DFT results

Formula	System	Method	Remark	Result
(-111)-oriented β-ZrF4 surface	ligand transfer F* + Zn(C2H5)2 → C2H5* + ZnF(C2H5), which hands C2H5 to a top Zr atom (originally bonded to 6 F), 1.80 nm² supercell	ωB97M-V//r2SCAN+rVV10	not checked against measurements	binding energy of the reactant on the surface before reaction (negative if bound) -0.62 eV; energy change from the separated reactants to the products as adsorbed, desorption not included -0.30 eV; overall reaction energy for the lowest-energy surface structure found, separated reactants to separated products 1.09 eV
Si(111), with one Cl on each top Si atom	etch step (*Si)3SiCl + NH3(g) → (*Si)3Si(NH2) + HCl(g) (NH3 replacing Cl), 1.15 nm² cell	rev-vdW-DF2//r2SCAN+rVV10	not checked against measurements	initial-state adsorption energy E_ad (negative for binding) -0.12 eV; ΔE (separated reactants → separated products) 0.39 eV; energy of reaction from infinitely separated reactants to surface-bound products prior to desorption 0.14 eV; desorption energy E_des of the volatile product 0.25 eV
(110) surface of MgF2	ligand transfer F* + SiHCl(CH3)2 → H* + SiFCl(CH3)2, which hands H to a top Mg atom (originally bonded to 5 F), 1.58 nm² supercell	RPBE//r2SCAN+rVV10	not checked against measurements	binding energy of the reactant on the surface before reaction (negative if bound) -0.12 eV; energy change from the separated reactants to the products as adsorbed, desorption not included 1.68 eV
InP(110) (clean surface)	reaction As(CH3)3(g) → As(CH3)2* + CH3* (dissociative adsorption; As(CH3)2 goes to the P atom and CH3 to the In atom) at two bonded surface atoms (bare In and bare P), cell area 1.47 nm²	r2SCAN+rVV10	not checked against measurements	reactant E_ad (negative for exothermic adsorption) -1.17 eV; product energy relative to the isolated reactants -1.06 eV
β-Si3N4(0001) with 6.0 NH2 and 6.0 NH per nm²	reaction N-H* + InEt3 → N-InEt2* + C2H6 (first ligand exchange), 1.50 nm² cell	HSE06-D3(BJ)//r2SCAN+rVV10 with a ωB97M-V cluster correction	not checked against measurements	reactant E_ad (negative for exothermic adsorption) -1.32 eV; ΔE_rxn (separated reactants → separated products) -1.04 eV; net energy change for adsorption plus surface reaction, starting from separated reactants and excluding product desorption -1.34 eV; volatile by-product desorption energy 0.31 eV
slab of Ge(111) whose top-layer atoms are each capped with one H	etch step (*Ge)SiH2F + HCl(g) → *GeH + SiH2ClF(g) (HCl breaking the last Si-Ge back bond), cell area 1.25 nm²	RPBE//r2SCAN+rVV10	not checked against measurements	initial-state adsorption energy E_ad (negative for binding) 0.04 eV; ΔE (separated reactants → separated products) -0.78 eV; energy of reaction from infinitely separated reactants to surface-bound products prior to desorption -0.69 eV; desorption energy E_des of the volatile product -0.09 eV
fivefold-coordinated site on GaF3(01-12)	ligand transfer F* + SiCl3(CH3) → Cl* + SiFCl2(CH3), which hands Cl to a top Ga atom (originally bonded to 5 F), 2.01 nm² supercell	RPBE//r2SCAN+rVV10	not checked against measurements	binding energy of the reactant on the surface before reaction (negative if bound) 0.30 eV; energy change from the separated reactants to the products as adsorbed, desorption not included 0.24 eV
hydroxylated β-Ga2O3(010), with 5.8 terminal OH and 5.8 bridging OH per nm²	reaction O-Sn(tBu)(NMe2)2* + H2O → O-Sn(tBu)(NMe2)(OH)* + HNMe2 (co-reactant's ligand exchange; following O-H* + Sn(tBu)(NMe2)3 → O-Sn(tBu)(NMe2)2* + HNMe2; the grafted Sn is bonded to one O and one OH of the surface), 1.37 nm² cell	rev-vdW-DF2//r2SCAN+rVV10	not checked against measurements	pre-reaction adsorption energy, negative when bound -0.68 eV; ΔE_rxn from the separated reactants to the separated products 0.11 eV; overall reaction energy at the best site found, separated reactants to separated products -0.53 eV; E_rxn with the gaseous product still adsorbed, relative to the separated reactants -0.14 eV; energy of desorption of the gaseous product 0.26 eV
clean GaSb(110)	reaction H2S(g) → SH* + H* (dissociative adsorption; SH goes to the Ga atom and H to the Sb atom) at two bonded surface atoms (bare Ga and bare Sb), 1.58 nm² cell	HSE06-D3(BJ)//r2SCAN+rVV10	not checked against measurements	pre-reaction adsorption energy, negative when bound -0.89 eV; reaction energy ΔE, separated reactants → product -0.88 eV
α-cristobalite SiO2(101) with 4.9 NH2 per nm²	etch step (*O)3Si(NH2) + H2O(g) → (*O)2Si(NH2)(OH) + *OH (H2O breaking the Si-O back bond), 1.63 nm² cell	r2SCAN+rVV10	not checked against measurements; the surface is metastable, as it has a lower form	initial-state adsorption energy E_ad (negative for binding) -0.55 eV; ΔE (separated reactants → product) -0.16 eV
bare MgO(100)	ligand transfer O* + POCl3 → O-POCl2* + Cl*, which hands Cl to a top Mg atom (originally bonded to 5 O), 1.41 nm² cell	ωB97M-V//r2SCAN+rVV10	not checked against measurements; a surface atom is also pulled from its site	binding energy of the reactant on the surface before reaction (negative if bound) -1.31 eV
W(110)-(2×1)-O (0.5 ML O in threefold hollows)	etch step *W + *OH + HBr(g) → *W-Br + H2O(g) (HBr turning OH into H2O; once the site has reacted with 1 HBr), 1.13 nm² supercell	RPBE//r2SCAN+rVV10	not checked against measurements	binding energy of the reactant on the surface before reaction (negative if bound) -0.10 eV
amorphous Al2O3 (bare surface)	etch step CCl4(g) → CCl3 (near the surface, with no covalent bond to it) + Cl (on 1 Al), with the surface's Al-O formed, where the CCl3 is held as a cation (CCl4 breaking its C-Cl bond), cell area 1.11 nm²	RPBE//r2SCAN+rVV10	not checked against measurements; one patch of a glass that a learned potential made	initial-state adsorption energy E_ad (negative for binding) 0.27 eV; ΔE (separated reactants → product) 0.73 eV
(100) surface of Si0.5Ge0.5 in the 2×1 reconstruction with one F at each end of every dimer	etch step F2(g) → F (on a further Ge and a further Si) + F (on the site's neighbour Si), with the surface's Ge-Si parted (the first reaction of F2 near the Ge-Si dimer bond of (*Ge)(*Si)(*SiF)GeF), at a site with one Ge that starts bonded to F at 1.75, Si at 2.40, Si at 2.47 and Ge at 2.44 Å, 1.22 nm² cell	rev-vdW-DF2//r2SCAN+rVV10	not checked against measurements; one random arrangement of the alloy	initial-state adsorption energy E_ad (negative for binding) -0.15 eV; ΔE (separated reactants → product) -6.39 eV
adsorbate-free GaAs(111)A in its (2×2) phase	reaction H2O(g) → OH* + H* (dissociative adsorption; OH goes to the Ga atom and H to the As atom) at two bonded surface atoms (bare Ga and bare As), 1.66 nm² supercell	HSE06-D3(BJ)//r2SCAN+rVV10	not checked against measurements	pre-reaction adsorption energy, negative when bound -0.47 eV; reaction energy ΔE, separated reactants → product -0.14 eV
bare Ni(100) surface	etch step HF(g) → F (on 2 Ni) + H (on 2 Ni) (HF breaking its H-F bond), 0.96 nm² supercell	rev-vdW-DF2//r2SCAN+rVV10	not checked against measurements	binding energy of the reactant on the surface before reaction (negative if bound) -0.07 eV; ΔE_rxn (separated reactants → product) -0.83 eV